First-principles data

According to DFT (r2SCAN), In3Cu2PdLa3 (P-62m, No. 189) has an average imaginary part of the interband relative permittivity (800–2500 nm) of 32.
At the DFT (r2SCAN) level, Eu2LiGe3 (Pnnm, No. 58) shows an average imaginary part of the interband relative permittivity (800–2500 nm) of 15.
At the DFT (r2SCAN) level, AlZn2Ir2NiZr3 (Amm2, No. 38) shows an average imaginary part of the interband relative permittivity (800–2500 nm) of 41.
According to DFT (r2SCAN), SnIr2Mg (P4/mmm, No. 123) has an average imaginary part of the interband relative permittivity (800–2500 nm) of 29.
According to DFT (r2SCAN), BiY5P4 (R-3m, No. 166) has an average imaginary part of the interband relative permittivity (800–2500 nm) of 12.
At the DFT (r2SCAN) level, Y2CoAl4Si2 (I4/mmm) shows an average imaginary part of the interband relative permittivity (800–2500 nm) of 21.
According to r²SCAN+rVV10, SnY4PSe2 (P2/m, No. 10) has an average imaginary part of the interband relative permittivity (800–2500 nm) of 6.0.
According to DFT (r2SCAN), NiCaSi2 (P63/mmc, No. 194) has an average imaginary part of the interband relative permittivity (800–2500 nm) of 9.1.